Computed values

At the r2SCAN on r2SCAN+rVV10 geometries level, a C atom (in C5H7O2; bonded to O and 2 C; one of 2 alike) of reacted acetylacetone (enol) (split into C5H7O2 (on Al) and H (on O)) on bare alpha-Al2O3 (1-102) (coverage 0.82 × 10¹⁴ cm⁻²) (remark: other products may be lower) shows a Bader charge on C in the ground state of 0.78 e and a CLS_max − CLS_min for C 1s over like atoms (initial state) of 0.29 eV. At the r2SCAN on r2SCAN+rVV10 geometries level, a C atom (in a molecule with no bond to the surface; bonded to 2 H, N and C; one of 2 alike) of intact adsorbed tetramethylethylenediamine on low-cristobalite SiO2 (101) facet terminated by single silanols at 4.9/nm² (coverage 0.61 × 10¹⁴ cm⁻²) shows a Bader charge on C in the ground state of 0.37 e, a q_Bader(C) with the core hole (hole charge included) of -0.74 e and an extra electrons in the adsorbate's Bader volumes with the core hole relative to the ground state (overestimate of charge transfer) of 0.07. According to r2SCAN on r2SCAN+rVV10 geometries, a C atom (in C5HF6O2; bonded to O and 2 C; one of 2 alike) of reacted hexafluoroacetylacetone (enol) (split into C5HF6O2 (on Hf) and H (on O)) on hydroxylated monoclinic HfO2(001) surface (7.6 bridging OH/nm²) (coverage 0.95 × 10¹⁴ cm⁻²) (remark: other products may be lower) has a Bader charge on C in the ground state of 0.95 e and a CLS_max − CLS_min for C 1s over like atoms (initial state) of 0.12 eV.